First-principles data

A La atom occupying a Sc lattice site (8-fold site) in ZnPt2IrSc4 in R-3m (1 out of 16) was studied in vdW-DF-C09 (remark: doubtful: it includes the strain energy of another functional's geometry), where its substitution energy equals 1.4 eV. Within MACE-MPA-0 (machine-learned potential), Ga substituting for Cd in Y2CdGe2 in P4/mbm (1 in 6) is found to have a substitution energy of 0.0 eV. Within PBEsol, a Fe atom occupying a Ta lattice site (7-fold site) in Ta3B4 in Immm (1 out of 15) is found to have a substitution energy of 1.7 eV. Within r2SCAN, a W atom occupying a Mn lattice site in G-phase Al12Mn (1 out of 4) is found to have a substitution energy of -0.1 eV. Within BEEF-vdW, a Bi atom occupying a Si lattice site (site 5 of 6) in VTi3Si8 in C2 (1 out of 24) (remark: doubtful: it includes the strain energy of another functional's geometry) is found to have a substitution energy of 3.4 eV. Within r2SCAN+rVV10, a Ga atom occupying a Ge lattice site in alpha-cristobalite GeO2 (1 out of 8) (remark: doubtful: it includes the strain energy of another functional's geometry) is found to have a substitution energy of 2.3 eV. Within PBEsol, a Si atom occupying an As lattice site (site 2 of 2) in a sheet of As2O3 (1 out of 8) is found to have a substitution energy of -1.3 eV. Cu substituting for Ga in Ga2S2Te in I41md (1 in 16) was studied in PET-OMat-S (machine-learned potential), where its substitution energy equals 2.0 eV. Within rVV10, an As atom occupying a Te lattice site (site 4 of 4) in SnPb4STe4 in Cm (1 out of 12) is found to have a substitution energy of 1.1 eV. A Pb atom occupying an In lattice site (site 2 of 2) in In4TlI5 in C2/m (1 out of 12) was studied in PET-OMat-S (machine-learned potential) (remark: doubtful: it relaxed to a cell whose proportions differ from the given one's by over 8%), where its substitution energy equals 0.5 eV. As substituting for P (4-fold site) in Sr2Cu4GeP3 in P-4m2 (1 in 12) was studied in r2SCAN+D3(BJ)-ATM, where its substitution energy equals 0.0 eV. Within PBEsol, Ge substituting for Ga in ScPtGa in P31m (1 in 9) is found to have a substitution energy of -0.1 eV. An Ag atom occupying a Zn lattice site in InZnPS in R3m (1 out of 7) was studied in PBEsol, where its substitution energy equals 1.5 eV. A Pt atom occupying a Pd lattice site (site 1 of 3) in NiPd3 in C2/m (1 out of 24) was studied in r2SCAN (remark: doubtful: it includes the strain energy of another functional's geometry), where its substitution energy equals -0.2 eV. Within HSE06, a Te atom occupying a S lattice site (next to 1 Ag, 2 Cr and 1 Ti) in TiCrAgS4 in I212121 (1 out of 16) (remark: doubtful: it includes the strain energy of another functional's geometry) is found to have a substitution energy of 1.3 eV. Be substituting for Ga in wurtzite GaN in P63mc (1 in 18) was studied in MACE-MPA-0 (machine-learned potential), where its substitution energy equals -0.3 eV.